Computed values

According to HSE06 hybrid DFT, C on O's site with added H near the interface of amorphous Al2O3 on amorphous InGaZn4O7 (1.9 Å into the amorphous InGaZn4O7 from interface 1) (remark: one site in one model; a metastable level; the glass itself may hold the carrier; the passivant doesn't stay bonded at the defect; includes a wider rearrangement of the stack; its depth differs with its charge; this method missed its lab check) has an E(+3/+2) − E_V, with E_V of amorphous InGaZn4O7 of 2.31 eV.
At the HSE06 hybrid DFT level, interstitial-type O defect near the boundary of non-crystalline HfO2 on non-crystalline InGaZn4O7 (0.1 Å into a-InGaZn4O7 from interface 2, q = +2: 2 O neighbours, q = -2: 1 Ga + 1 Hf + 1 Zn neighbours) (remark: one site in one model; a metastable level; the glass itself may hold the carrier; this method missed its lab check) shows an E(0/-1) − E_V, with E_V of amorphous InGaZn4O7 of 2.32 eV, a trap level (0/-1) below E_C of a-InGaZn4O7 of 0.15 eV, an E(0/-1) − E_V, with E_V of amorphous HfO2 of 2.34 eV and a trap level (0/-1) below E_C of a-HfO2 of 3.21 eV.